DFT results

Calculations on W$_3$MoS$_4$Se$_4$ [Cm] ([001]–[010] shear strain: +1.5%) with PET-OMat-S+D3(BJ) (machine-learned potential) yield an energy relative to the unstrained cell of 1.046 meV/atom and a shear stress of 1.191 GPa.
With r²SCAN+D3(BJ), we obtain for ordered NbS$_{1.25}$Se$_{0.75}$ [P3m1] (+3% (0001) biaxial strain, out-of-plane dimension fixed) an energy relative to the unstrained cell of 24.88 meV/atom and a mean in-plane stress, positive in tension of 6.231 GPa.
With DFT (PBE), we obtain for BaCaMg2Zn2 [Amm2] (+2% biaxial strain in the (100) plane) (remark: doubtful) an energy relative to the unstrained cell of 3.025 meV/atom.
Calculations on tetragonal BiOCl [P4/nmm] (+2% uniaxial strain along [001]) with MACE-MPA-0+D3(BJ) (machine-learned potential) yield an energy relative to the unstrained cell of 0.824 meV/atom and a uniaxial stress, positive in tension of 0.675 GPa.
With DFT (PBE), we obtain for rock-salt LiH ((111) biaxial strain, ε = -2%) an energy relative to the unstrained cell of 2.281 meV/atom and a mean in-plane stress, positive in tension of -2.386 GPa.
Calculations on Cd$_3$BeS$_3$Se [R3m] ([1$\bar{1}$00]–[11$\bar{2}$0] shear strain: +1.5%) with r2SCAN meta-GGA yield an energy relative to the unstrained cell of 0.430 meV/atom and a shear stress of 0.393 GPa.
Calculations on AuAgTe4 [P2/c] (-4.5% biaxial strain in the (100) plane, other dimensions held) with PET-MAD-S 1.6 (machine-learned potential) yield an energy relative to the unstrained cell of 58.77 meV/atom and a mean in-plane stress, positive in tension of -1.547 GPa.
Calculations on NaMnO$_2$ [P$\bar{1}$] (+0.5% uniaxial strain parallel to [001]) with r2SCAN meta-GGA (remark: doubtful: it includes the strain energy of another functional's geometry) yield an energy relative to the unstrained cell of 0.779 meV/atom.